Compound, Space group, Case, Method, "Bond distance r_In–P (bond stretched most by the load, compressive strain 10%) [Å]", "Bond distance r_In–P (bond stretched most by the load, compressive strain 12%) [Å]", "Bond distance r_In–P (bond stretched most by the load, compressive strain 14%) [Å]", "Bond distance r_In–P (bond stretched most by the load, compressive strain 16%) [Å]", "Bond distance r_In–P (bond stretched most by the load, compressive strain 18%) [Å]", "Bond distance r_In–P (bond stretched most by the load, compressive strain 20%) [Å]"
InP, F-43m, "in compression along [111], other stresses relaxed", DFT-r2SCAN, 2.544, 2.545, 2.547, 2.550, 2.557, 2.564